{"compound": "WMo₂O₈", "space_group": "No. 164", "method": "LDA", "density of states within about 0.4 eV of the Fermi energy [states/eV per atom]": 0.275}
{"compound": "SrCaO₄", "space_group": "No. 5", "system": "+3% isotropic strain within the (001) plane", "method": "r2SCAN", "lowest q = 0 optical phonon frequency ν_opt (minus sign if imaginary) [1/cm]": 131.1, "orientation-averaged phonon thermal conductivity at room temperature [W/m·K]": 4.824, "average κL at room temperature (isotopically pure) [W/m·K]": 4.839}
{"compound": "VPdAl₂", "space_group": "No. 123", "method": "vdW-DF2", "formation energy per atom [eV/atom]": -0.44}
{"compound": "MgCd₄SeTe₄", "space_group": "No. 44", "system": "keeping the MgZn₄SeTe₄ lattice", "method": "B3PW91", "calculated direct band gap [eV]": 2.490}
{"compound": "Rb₂NaP", "space_group": "No. 194", "system": "-1.5% isotropic strain within the (0001) plane", "method": "r2SCAN", "lowest q = 0 optical phonon frequency ν_opt (minus sign if imaginary) [1/cm]": 50.31}
{"compound": "Cd₄ZnTe₅", "space_group": "No. 44", "method": "PET-MAD-S 1.6 (machine-learned potential)", "bulk modulus K [GPa]": 39}
{"compound": "CuHg₂InTe₄", "space_group": "No. 8", "method": "MACE-MPA-0 (machine-learned potential)", "remark": "without LO-TO splitting", "top zone-centre optical mode [1/cm]": 153}
{"compound": "MgOF", "space_group": "C2/m", "method": "r2SCAN", "a [angstrom]": 6.786, "unit-cell edge length b [angstrom]": 3.257, "c [angstrom]": 5.364, "calculated density [g cm⁻³]": 3.334, "average distance from each atom to its closest neighbor [angstrom]": 1.853, "∠(a, c) of the conventional cell [degrees]": 94.66}
{"compound": "SnSiO₄", "space_group": "No. 65", "system": "-3% isotropic strain within the (001) plane", "method": "DD-r2SCANH", "calculated band gap Eg [eV]": 6.00}
{"compound": "Sr₂AgMg", "space_group": "No. 123", "method": "MACE-MPA-0 (machine-learned potential)", "bulk modulus K [GPa]": 22}
{"compound": "BaSrFe₂Rh₂P₄", "space_group": "No. 21", "method": "SevenNet-0 (machine-learned potential)", "formation energy per atom [eV/atom]": -0.90}
{"compound": "Ca₃Ag", "space_group": "No. 187", "method": "r2SCAN", "average volume per atom [Å^3/atom]": 36.1}